DFT results

Crystal  Method  Remark  Result
SiH2N(CH3)2* → N(CH3)2* + SiH2* over Ni-terminated δ-Ni2Si (100) (b < a < c)  optB88-vdW//rev-vdW-DF2  the same calculation in rev-vdW-DF2 missed its lab check  activation barrier from the adsorbed reactant 1.20 eV
the reaction N2* → 2 N* on Al/Sc-terminated Al3Sc(111)  rev-vdW-DF2  this method missed its lab check  activation barrier from the adsorbed reactant 0.33 eV; energy of the transition state relative to the gas-phase reactant -0.58 eV